Simulation summary

- ZnY₃ (space group P4/mmm, No. 123), neutral native Zn interstitial (Znᵢ), 32-atom cell, Y-rich: LDA (remark: doubtful: it includes the strain energy of another functional's geometry) formation energy E_f 0.40 eV
- Cu₂Sc₃CsTe₆ (space group C2/m, No. 12), neutral vacant Sc site (Va_Sc) (6-fold site), 36-atom cell, from the pure elements: PBEsol (remark: doubtful) formation energy E_f 4.27 eV